Simulation summary

Q: What does r²SCAN give for Sc<sub>6</sub>As<sub>2</sub>Te<sub>3</sub>Se in C2/m?
A: The electronic density of states N(E<sub>F</sub>) with SO coupling is 0.48 per eV per atom.

Task: estimate the r²SCAN result for CaSc<sub>2</sub>Au<sub>4</sub>Zn in R-3m.
Answer: electronic density of states N(E<sub>F</sub>) with SO coupling 0.62 per eV per atom

Q: What does r²SCAN give for Mg<sub>16</sub>Al<sub>12</sub>Sn in Cm?
A: The electronic density of states N(E<sub>F</sub>) with SO coupling is 0.36 per eV per atom.

Task: estimate the r²SCAN result for PdPt<sub>3</sub>Si<sub>2</sub> in Pmc2<sub>1</sub>.
Answer: electronic density of states N(E<sub>F</sub>) with SO coupling 0.16 per eV per atom

Q: What does r²SCAN give for Au<sub>5</sub>Zn<sub>7</sub> in C2/m?
A: The electronic density of states N(E<sub>F</sub>) with SO coupling is 0.25 per eV per atom.

Task: estimate the r²SCAN result for La<sub>2</sub>ScHfP<sub>4</sub> in P2/m.
Answer: electronic density of states N(E<sub>F</sub>) with SO coupling 0.22 per eV per atom and cohesive energy with SOC 5.57 eV per atom

Q: What does r²SCAN give for PuSe in R-3m?
A: The electronic density of states N(E<sub>F</sub>) with SO coupling is 0.61 per eV per atom.

Q: What does r²SCAN give for Y<sub>2</sub>TiPt<sub>3</sub>Al<sub>4</sub> in P-4m2?
A: The electronic density of states N(E<sub>F</sub>) with SO coupling is 0.67 per eV per atom and the cohesive energy with SOC is 5.26 eV per atom.

Q: What does r²SCAN give for Ca<sub>3</sub>UZr<sub>2</sub>P<sub>6</sub> in C2/m?
A: The electronic density of states N(E<sub>F</sub>) with SO coupling is 0.30 per eV per atom.

Task: estimate the r²SCAN result for RhIrGa<sub>4</sub> in I4<sub>1</sub>/amd.
Answer: electronic density of states N(E<sub>F</sub>) with SO coupling 0.45 per eV per atom

Task: estimate the r²SCAN result for HfTiRu in Imma.
Answer: electronic density of states N(E<sub>F</sub>) with SO coupling 0.85 per eV per atom and cohesive energy with SOC 6.11 eV per atom

Q: What does r²SCAN give for LaYbS<sub>3</sub> in Cmcm?
A: The electronic density of states N(E<sub>F</sub>) with SO coupling is 0.23 per eV per atom.

Q: What does r²SCAN give for Mg<sub>2</sub>PdPt<sub>5</sub> in Pbam?
A: The electronic density of states N(E<sub>F</sub>) with SO coupling is 1.01 per eV per atom.

Q: What does r²SCAN give for BaPt<sub>2</sub>Si<sub>2</sub> in C2/c?
A: The electronic density of states N(E<sub>F</sub>) with SO coupling is 0.29 per eV per atom.

Task: estimate the r²SCAN result for Ti<sub>2</sub>MnNiIr<sub>2</sub>Ga<sub>2</sub> in P-4m2.
Answer: electronic density of states N(E<sub>F</sub>) with SO coupling 0.36 per eV per atom

Q: What does r²SCAN give for La3Ni4Sn2 in C2/m?
A: The electronic density of states N(E<sub>F</sub>) with SO coupling is 0.58 per eV per atom.

Q: What does r²SCAN give for Y<sub>3</sub>P<sub>2</sub>Te in P-3m1?
A: The electronic density of states N(E<sub>F</sub>) with SO coupling is 0.22 per eV per atom.

Q: What does r2SCAN+rVV10 give for AgAu2SnTe4 in I-42m?
A: The electronic density of states N(E<sub>F</sub>) with SO coupling is 0.44 per eV per atom.

Q: What does r²SCAN give for Zr<sub>6</sub>IrAs<sub>2</sub> in P-62m?
A: The electronic density of states N(E<sub>F</sub>) with SO coupling is 0.78 per eV per atom.

Q: What does r²SCAN give for Ca2RhIrSb2 in Ibam?
A: The electronic density of states N(E<sub>F</sub>) with SO coupling is 0.49 per eV per atom.

Task: estimate the r²SCAN result for YPd2Sn in P63/mmc.
Answer: electronic density of states N(E<sub>F</sub>) with SO coupling 0.46 per eV per atom

Task: estimate the r²SCAN result for LaPtGe<sub>3</sub> in P2/m.
Answer: electronic density of states N(E<sub>F</sub>) with SO coupling 0.30 per eV per atom

Task: estimate the r²SCAN result for La<sub>2</sub>TaNbN<sub>5</sub> in Cmc2<sub>1</sub>.
Answer: electronic density of states N(E<sub>F</sub>) with SO coupling 0.31 per eV per atom and cohesive energy with SOC 6.51 eV per atom

Q: What does r²SCAN give for Li2AgUSe4 in P2/m?
A: The electronic density of states N(E<sub>F</sub>) with SO coupling is 0.45 per eV per atom.

Q: What does r²SCAN give for HfZr<sub>6</sub>In in P4/mmm?
A: The electronic density of states N(E<sub>F</sub>) with SO coupling is 1.18 per eV per atom.

Task: estimate the r²SCAN result for Y2Au3Si in Fmmm.
Answer: electronic density of states N(E<sub>F</sub>) with SO coupling 0.56 per eV per atom

Q: What does r2SCAN+rVV10 give for Tl3VSb3Se8 in R-3m?
A: The electronic density of states N(E<sub>F</sub>) with SO coupling is 0.23 per eV per atom.

Task: estimate the r²SCAN result for V2W2Mo5 in P-1.
Answer: electronic density of states N(E<sub>F</sub>) with SO coupling 0.47 per eV per atom

Q: What does r²SCAN give for Ba<sub>2</sub>MgZn<sub>3</sub>Sn<sub>4</sub> in P-4m2?
A: The electronic density of states N(E<sub>F</sub>) with SO coupling is 0.23 per eV per atom.

Q: What does r²SCAN give for LaIrSiP in P4/nmm?
A: The electronic density of states N(E<sub>F</sub>) with SO coupling is 0.34 per eV per atom and the cohesive energy with SOC is 5.87 eV per atom.

Q: What does r²SCAN give for NaNp<sub>2</sub>F<sub>8</sub> in C2/m?
A: The electronic density of states N(E<sub>F</sub>) with SO coupling is 0.73 per eV per atom.

Q: What does r²SCAN give for Ti<sub>6</sub>TaZn<sub>5</sub> in Immm?
A: The electronic density of states N(E<sub>F</sub>) with SO coupling is 0.74 per eV per atom and the cohesive energy with SOC is 3.74 eV per atom.